Calculated properties

Task: estimate the HSE06 result for an ordered Hf0.8Ti0.2N(110) slab (space group I4/m) (10.0 Å thick film).
Answer: electronic density of states near the Fermi level (within about 0.2 eV) 0.299 states/eV per atom

Task: estimate the r2SCAN+SOC result for the (10-10) surface of Pd2Ag7 (space group P-31m) (12.8 Å film) (remark: doubtful).
Answer: electronic density of states near the Fermi level (within about 0.2 eV) 0.369 states/eV per atom

Task: estimate the optB88-vdW result for an AgIn4(110) slab (space group I4/m) (19.5 Å thick film) (remark: doubtful: the k-mesh, or the interpolation on it, may be too coarse).
Answer: electronic density of states near the Fermi level (within about 0.2 eV) 0.440 states/eV per atom

Task: estimate the WC result for a GeTi3(110) slab (space group Cmcm) (10.0 Å thick film).
Answer: electronic density of states near the Fermi level (within about 0.2 eV) 1.051 states/eV per atom

Task: estimate the HISS result for Co2Ga2Sr (space group I4/mmm) (remark: doubtful: a missing or small moment may come from starting with too little spin, or none).
Answer: electronic density of states near the Fermi level (within about 0.2 eV) 0.262 states/eV per atom

Task: estimate the LDA result for Ga2Hf6Pd (space group P-62m).
Answer: electronic density of states near the Fermi level (within about 0.2 eV) 0.965 states/eV per atom

Q: What does vdW-DF-cx give for a (010) film of MnIr5 (about 11 Å thick)?
A: The electronic density of states near the Fermi level (within about 0.2 eV) is 1.019 states/eV per atom, the spin polarisation of the electronic states near the Fermi level is 14.39 % and the largest on-site spin moment is 2.156 μ_B.

Q: What does HSE06 give for the (0001) surface of TaSn2 (space group P6422) (7.4 Å film)?
A: The electronic density of states near the Fermi level (within about 0.2 eV) is 0.846 states/eV per atom.

Task: estimate the r2SCAN result for an Ag2V3(110) slab (space group I4/mmm) (8.5 Å thick film).
Answer: electronic density of states near the Fermi level (within about 0.2 eV) 0.776 states/eV per atom

Task: estimate the r2SCAN+D3(BJ)-ATM result for a HfNbPdTi(110) slab (space group P4mm) (4.6 Å thick film).
Answer: electronic density of states near the Fermi level (within about 0.2 eV) 1.181 states/eV per atom

Q: What does r2SCAN+rVV10 give for Al2Ge2Sr3 (space group Immm)?
A: The electronic density of states near the Fermi level (within about 0.2 eV) is 0.255 states/eV per atom.

Task: estimate the r2SCAN result for the (0001) surface of hcp Ca (space group P63/mmc) (9.6 Å film) (remark: doubtful).
Answer: electronic density of states near the Fermi level (within about 0.2 eV) 1.431 states/eV per atom